First-principles data

* Mg2Pd4Pt2B (I4/mmm, #139): sX-LDA mean density of states in a window of roughly ±0.4 eV centred on E_F 0.167 states/eV per atom
* Sc2Ti2Sn2O (100) surface (I4/mmm, #139), d_slab = 4.1 Å: hybrid DFT (HSE06) E_vac − E_F 3.45 eV
* Ag2Ge4As5P (P1): DFT (r2SCAN) ΔH_f 0.01 eV per atom
* CdSnBi2 (I-42d, #122): PET-OMAD-S (machine-learned potential) elastic constant C44 15.03 GPa, ν (Hill average) 0.359, polycrystalline longitudinal sound velocity 2.647 km s⁻¹, polycrystalline transverse sound velocity 1.242 km s⁻¹, Debye temperature derived from elastic moduli 124.4 K